Calculated properties

A Rh substitutional on Pb (RhPb) in tetragonal PbTiO3 in P4mm was studied in DFT (r2SCAN) (remark: this charge state isn't settled), where its rhodium Bader net charge at a total defect charge of +2 equals 1.59 e and its rhodium Bader net charge at a total defect charge of +1 equals 1.35 e.